{"formula": "Ge vacancy near the SiO2/Si0.75Ge0.25(001) interface (Si0.75Ge0.25 strained to Si)", "case": "6.1 Å deep in Si0.75Ge0.25 from interface 2, site coordinated by 1 Ge and 3 Si", "xc": "HSE06 hybrid DFT", "remark": "one site in one model; a nearby site is lower; a lower state of another sort isn't counted; not converged with the cell's size; this method missed its lab check; includes rebonding", "vertical level above valence band of Si0.75Ge0.25 (charge -1 to -2) [eV]": 1.05, "relaxation energy after the vertical transition (charge -1 to -2) [eV]": 0.30, "vertical level above valence band of Si0.75Ge0.25 (charge -2 to -1) [eV]": 0.47, "relaxation energy after the vertical transition (charge -2 to -1) [eV]": 0.28, "mass-weighted displacement ΔQ between the charge states (-1/-2) [amu^½ Å]": 8.2}
{"formula": "Te on Si's site near the interface of pseudomorphic Si0.75Ge0.25 on Si(001)", "case": "2.0 Å into the Si from interface 1, Si coordination 4", "xc": "HSE06 hybrid DFT", "remark": "one site in one model; this method missed its lab check", "vertical level above valence band of Si0.75Ge0.25 (charge +2 to +1) [eV]": 0.51, "relaxation energy after the vertical transition (charge +2 to +1) [eV]": 0.03, "vertical level above valence band of Si0.75Ge0.25 (charge +1 to +2) [eV]": 0.45, "relaxation energy after the vertical transition (charge +1 to +2) [eV]": 0.03, "mass-weighted displacement ΔQ between the charge states (+2/+1) [amu^½ Å]": 0.6}